First-principles data

Compound & Case & Theory & Remark & Bond dissociation enthalpy at 298 K [kJ/mol] \\
\hline
gas-phase reaction MoCl5(py) → MoCl5 + pyridine & py: pyridine & ωB97M-V//PBE0-D3(BJ) in PySCF & this method missed its lab check & 109.3 \\